First-principles data

formula  symmetry  case  method  net magnetization [Bohr magnetons per atom]
BaCrS2  P4/nmm, #129  +1.5% biaxial strain in the (001) plane  DFT-HSE06  1.0